* tetragonal AlTiN2 (space group I41/amd), B at a vacancy trap on the Ti sublattice, B–N coordination 3, one Al shifted from its own site onto the Ti sublattice, vacancy formation included, B supplied by B2H6 giving off H2, removed Ti referenced to the element: PBEsol on rescaled r²SCAN geometries (remark: not checked against measurements) solution energy (without zero-point energy) 4.08 eV, solution energy (with zero-point energy from r2SCAN) 3.79 eV
* trigonal diniobium nitride (space group P-31m), titanium interstitial: PBEsol on r²SCAN geometries (remark: not checked against measurements) solution energy (against bulk Ti) 5.96 eV
* cubic titanium carbide (space group Fm-3m), lithium interstitial: optB86b-vdW on r²SCAN geometries (remark: not checked against measurements) solution energy (against bulk Li) 3.80 eV
* tetragonal ditungsten nitride (space group I41/amd), tungsten-site bismuth: DFT-r2SCAN (remark: not checked against measurements; the host's order may not be its lowest; the ideal crystal is unstable in this method) solution energy (against bulk Bi and bulk W) 4.16 eV
* amorphous hydrogenated silicon with 10 at.% hydrogen content (simulated as H12Si108), one Kr atom, energetically preferred site in one glass model, centered 2.48 Å from the nearest atom of the unperturbed network, closest approach Kr–H at 2.69 Å: rev-vdW-DF2 on r²SCAN+rVV10 geometries (remark: not checked against measurements; a learned potential made the glass) solution energy (from the free gas, negative if bound) -0.13 eV
* cubic cobalt disilicide (space group Fm-3m), cobalt-site beryllium, Δμ_i ≤ 0 and vacancy E_f ≥ 0 as the only bounds on the rich limits, no limits from other compounds: optB86b-vdW on r²SCAN geometries (remark: not checked against measurements) solution energy (Co-rich, Be from bulk Be) 1.41 eV, solution energy (Si-rich, Be from bulk Be) 0.07 eV
* amorphous Sc2O3, one He atom, at one cell's lowest site, centred 2.08 Å from the nearest atom of the undisturbed glass, closest contact He to O 2.51 Å: rev-vdW-DF2 on r²SCAN+rVV10 geometries (remark: not checked against measurements; a learned potential made the glass; bonds of the glass change) solution energy (from the free gas, negative if bound) 0.28 eV
* extra Au atom in organosilicate glass (SiCOH) with CH2 as a quarter of its bridges, q = +2 e, Fermi level in mid-gap, arithmetic mean over the global-minimum sites of the cells: DFT-r2SCAN (remark: not checked against measurements; the glass is a bond-switching model; charge or spin leaves the guest in some cells) solution energy (against bulk Au) 6.79 eV, solution energy (against a free Au atom) 3.36 eV